Computed values

MoV₂B₄ (Immm)
functional: r2SCAN
states at the Fermi level per eV per atom of its element (V 3d): 0.83
states at the Fermi level per eV per atom of its element (Mo 4d): 0.59
states at the Fermi level per eV per atom of its element (B 2p): 0.071

Fe₂₁Ti₂B₆ (Fm-3m)
functional: r2SCAN
states at the Fermi level per eV per atom of its element (Ti 3d): 0.47
states at the Fermi level per eV per atom of its element (Fe 3d): 0.66
states at the Fermi level per eV per atom of its element (B 2p): 0.21

CrZnN₂ (I-42d)
functional: r2SCAN
states at the Fermi level per eV per atom of its element (Zn 3d): 0.007
states at the Fermi level per eV per atom of its element (Cr 3d): 0.23
states at the Fermi level per eV per atom of its element (N 2p): 0.069

PdNi₃Ti₂HfAs₄ (Pm)
functional: r2SCAN
states at the Fermi level per eV per atom of its element (Hf 5d): 0.20
states at the Fermi level per eV per atom of its element (Ti 3d): 0.38
states at the Fermi level per eV per atom of its element (Ni 3d): 0.16
states at the Fermi level per eV per atom of its element (Pd 4d): 0.079
states at the Fermi level per eV per atom of its element (As 4s): 0.005
states at the Fermi level per eV per atom of its element (As 4p): 0.067

Sn₃PtBa₂ (Fmmm)
functional: r2SCAN
states at the Fermi level per eV per atom of its element (Ba 5d): 0.45
states at the Fermi level per eV per atom of its element (Pt 5d): 0.35
states at the Fermi level per eV per atom of its element (Sn 5s): 0.016
states at the Fermi level per eV per atom of its element (Sn 5p): 0.49

AlRu₅Ta₄ (P4/mmm)
functional: r2SCAN
states at the Fermi level per eV per atom of its element (Ta 5d): 0.72
states at the Fermi level per eV per atom of its element (Ru 4d): 0.53
states at the Fermi level per eV per atom of its element (Al 3p): 0.084

Mg₄₁Ce₅ (I4/m)
functional: r2SCAN
states at the Fermi level per eV per atom of its element (Ce 5d): 1.10
states at the Fermi level per eV per atom of its element (Ce 4f): 0.43

Zn₃IrLa₃ (C2/m)
functional: r2SCAN
states at the Fermi level per eV per atom of its element (La 5d): 1.17
states at the Fermi level per eV per atom of its element (La 4f): 0.12
states at the Fermi level per eV per atom of its element (Ir 5d): 0.25
states at the Fermi level per eV per atom of its element (Zn 3d): 0.012

Cr₄WV₃ (P4/mmm)
functional: r2SCAN
states at the Fermi level per eV per atom of its element (V 3d): 0.74
states at the Fermi level per eV per atom of its element (W 5d): 0.20
states at the Fermi level per eV per atom of its element (Cr 3d): 0.66

ScRu2SiC (Cmcm)
functional: r2SCAN
states at the Fermi level per eV per atom of its element (Sc 3d): 0.53
states at the Fermi level per eV per atom of its element (Ru 4d): 0.71
states at the Fermi level per eV per atom of its element (Si 3p): 0.19
states at the Fermi level per eV per atom of its element (C 2p): 0.16

Fe₈La₂₁C₁₂Sb₇ (Fm-3m)
functional: r2SCAN
states at the Fermi level per eV per atom of its element (La 5d): 0.40
states at the Fermi level per eV per atom of its element (La 4f): 0.072
states at the Fermi level per eV per atom of its element (Fe 3d): 0.74
states at the Fermi level per eV per atom of its element (C 2p): 0.16
states at the Fermi level per eV per atom of its element (Sb 5s): 0.010
states at the Fermi level per eV per atom of its element (Sb 5p): 0.24

YCo3 (R-3m)
functional: r2SCAN
states at the Fermi level per eV per atom of its element (Y 4d): 0.42
states at the Fermi level per eV per atom of its element (Co 3d): 0.89

CuY₃Ge₃ (C2/m)
functional: r2SCAN
states at the Fermi level per eV per atom of its element (Y 4d): 0.53
states at the Fermi level per eV per atom of its element (Cu 3d): 0.078
states at the Fermi level per eV per atom of its element (Ge 4s): 0.012
states at the Fermi level per eV per atom of its element (Ge 4p): 0.16

ZnIn2Ga3 (Cm)
functional: r2SCAN
states at the Fermi level per eV per atom of its element (Zn 3d): 0.010
states at the Fermi level per eV per atom of its element (In 5s): 0.13
states at the Fermi level per eV per atom of its element (In 5p): 0.24
states at the Fermi level per eV per atom of its element (Ga 4s): 0.083
states at the Fermi level per eV per atom of its element (Ga 4p): 0.25

Bi₂LaSb (P4/mmm)
functional: r2SCAN+rVV10
states at the Fermi level per eV per atom of its element (La 5d): 0.44
states at the Fermi level per eV per atom of its element (La 4f): 0.17
states at the Fermi level per eV per atom of its element (Bi 6s): 0.040
states at the Fermi level per eV per atom of its element (Bi 6p): 0.51
states at the Fermi level per eV per atom of its element (Sb 5s): 0.033
states at the Fermi level per eV per atom of its element (Sb 5p): 0.51

PtGeSi (P2₁/c)
functional: r2SCAN
states at the Fermi level per eV per atom of its element (Pt 5d): 0.11
states at the Fermi level per eV per atom of its element (Ge 4s): 0.034
states at the Fermi level per eV per atom of its element (Ge 4p): 0.47
states at the Fermi level per eV per atom of its element (Si 3p): 0.41

ordered Y₃CSe₁.₅S₀.₅ (C2/m)
functional: r2SCAN
states at the Fermi level per eV per atom of its element (Y 4d): 0.56
states at the Fermi level per eV per atom of its element (C 2p): 0.073
states at the Fermi level per eV per atom of its element (Se 4p): 0.064
states at the Fermi level per eV per atom of its element (S 3p): 0.049

Ti5Nb (Cmmm)
functional: r2SCAN
states at the Fermi level per eV per atom of its element (Ti 3d): 1.01
states at the Fermi level per eV per atom of its element (Nb 4d): 1.05

InNi₇Ge₂ (I4/mmm)
functional: r2SCAN
states at the Fermi level per eV per atom of its element (Ni 3d): 0.40
states at the Fermi level per eV per atom of its element (In 5s): 0.047
states at the Fermi level per eV per atom of its element (In 5p): 0.22
states at the Fermi level per eV per atom of its element (Ge 4s): 0.043
states at the Fermi level per eV per atom of its element (Ge 4p): 0.26

In₃CuY₂ (Cm)
functional: r2SCAN
states at the Fermi level per eV per atom of its element (Y 4d): 0.85
states at the Fermi level per eV per atom of its element (Cu 3d): 0.097
states at the Fermi level per eV per atom of its element (In 5s): 0.023
states at the Fermi level per eV per atom of its element (In 5p): 0.27

In₃Mn₂Zr₃ (P-62m)
functional: r2SCAN
states at the Fermi level per eV per atom of its element (Zr 4d): 0.63
states at the Fermi level per eV per atom of its element (Mn 3d): 0.39
states at the Fermi level per eV per atom of its element (In 5s): 0.024
states at the Fermi level per eV per atom of its element (In 5p): 0.21

Pd3InSb8 (R-3)
functional: r2SCAN+rVV10
states at the Fermi level per eV per atom of its element (Pd 4d): 0.20
states at the Fermi level per eV per atom of its element (In 5s): 0.043
states at the Fermi level per eV per atom of its element (In 5p): 0.13
states at the Fermi level per eV per atom of its element (Sb 5s): 0.060
states at the Fermi level per eV per atom of its element (Sb 5p): 0.52

MgCr4Se8 (F-43m)
functional: r2SCAN
states at the Fermi level per eV per atom of its element (Cr 3d): 0.16
states at the Fermi level per eV per atom of its element (Se 4p): 0.17

AlNi₃Fe (C2/m)
functional: r2SCAN
states at the Fermi level per eV per atom of its element (Fe 3d): 0.72
states at the Fermi level per eV per atom of its element (Ni 3d): 0.85
states at the Fermi level per eV per atom of its element (Al 3p): 0.22